First-principles data

[HISS] P_Ge at a Ge dangling-bond site backed by three Ge atoms near the Ge(001)/GeO₂ interface, 0.8 Å from interface 1 on the Ge side (remark: one site in one model; shallow levels aren't counted): defect charge stable across the Ge bandgap = 0.00 e